We ran r²SCAN on an O atom (bonded to 3 In; 3.52 Å from the defect) at interstitial H (charge -1; as H on metal; nearest metals In at 1.8 Å, Zn at 2.1 Å, Ga at 2.7 Å, Zn at 3.1 Å and Ga at 3.5 Å) in amorphous In-Ga-Zn oxide (In:Ga:Zn = 3:2:1) (remark: such values missed their lab check; a learned potential made the glass; usually not the lowest form at this charge) and found that its C_Q(¹⁷O) is 6.21 MHz and its quadrupolar asymmetry parameter η_Q is 0.33.

When a zinc substitutional on aluminum next to a carbon substitutional on aluminum in corundum (Al2O3) (charge -1, spin 1/2, about C1 symmetry, nucleus: O with 1 C at 1.36 Å, 1 Zn at 2.02 Å and 2 Al at 2.06 to 2.15 Å, 1.36 Å from the atom with the most spin) is calculated with DD-PBE0 on HSE06 geometries, the isotropic hyperfine interaction with the oxygen-17 nucleus is -17.2 MHz, the ¹⁷O dipolar hyperfine coupling T (A∥ = a_iso + 2T) is -14.4 MHz, the ¹⁷O C_Q is -9.23 MHz and the atomic spin population (Voronoi partitioning) is 0.070 electrons.

When a silicon substitutional on lanthanum next to a germanium substitutional on lanthanum in hexagonal La2O3 (P-3m1, trigonal) (charge -1, spin 1/2, about C1 symmetry, nucleus: Si with 4 O at 1.62 to 1.68 Å and 1 La at 3.22 Å, part of the defect, 4.25 Å from the atom with the most spin) is calculated with HSE (remark: this charge is never the stable one; the isotropic part lacks core polarization), the ²⁹Si principal hyperfine coupling constant (smallest in magnitude) is -5.22 MHz, the middle principal silicon-29 HFC value by magnitude is -5.34 MHz and the silicon-29 hyperfine interaction along the principal axis of strongest coupling is -6.22 MHz.

We ran rev-vdW-DF2 on the band of the rock of CH3 bonded to three Mo (mixed with the Mo-C stretch of CH3 bonded to three Mo; the lower in wavenumber of 2 such; one mode per cell) at the reacting site after the step InMe3 → InMe2* + Me* on adsorbate-free Mo(110) (1.1 nm² cell) (remark: such values missed their lab check in r2SCAN+rVV10; the product may have lower forms) and found that its harmonic frequency ω is 429 cm⁻¹.